- Cu₃Al₁₃O₂₆H₁₀ in R3̄m: DFT (r2SCAN) cell volume per atom 8 Å³ per atom
- BaNi₂Ge (barium nickel germanide) in P6₃/mmc: DFT (r2SCAN) calculated band-gap energy 0.0 eV
- RuIr₂ZnGa₂Ge₂(010) slab in Pnn2: DFT (r2SCAN) (remark: perhaps lowered by a distortion) surface energy per unit area 1.8 J m-2
- CdZnP₄ (cadmium zinc phosphide) in C2: HSEsol cell volume per atom 22 Å³ per atom
- ErCuO₂ (erbium copper oxide) in P6₃/mmc: r2SCAN+U crystal density 7.35 g cm⁻³, energy relative to competing phases 21 meV per atom
- Rb₂Ba₆Pd intermetallic in P3̄m1: optB86b-vdW crystal density 3.46 g cm⁻³, energy relative to competing phases 52 meV per atom, density of states at the Fermi level 1.15 per eV per atom
- In₃Sn₃Sb₂ (indium tin antimonide) in P4̄m2, (110) slab: DFT (r2SCAN) ionisation energy 4.4 eV
- KMgPO4·H2O in Pc: DFT (r2SCAN) crystal density 2.68 g cm⁻³, cohesive energy per atom 4.72 eV atom⁻¹
- Ni4TaNb3Sb4O24 in P1: r2SCAN+U calculated smallest valence-to-conduction band separation at the same k-point 1.36 eV
- Na₄PoO₅ in P1̄: DFT (r2SCAN) formation energy from the elements -1.5 eV atom⁻¹
- HgCd₃Ga₄As₄S₄ in Pm, wavelength: 530, thickness: 600, diameter: 10, bias: 0.5, gap: HSE06, bands: semilocal: AMSET (on r2SCAN's bands) electron mobility in the photodiode 954.0 cm2/V·s, μh (photodiode) 147.6 cm2/V·s
- Ba2Ge4Te3Se7 in Cc: r2SCAN+rVV10 formation energy from the elements -0.8 eV atom⁻¹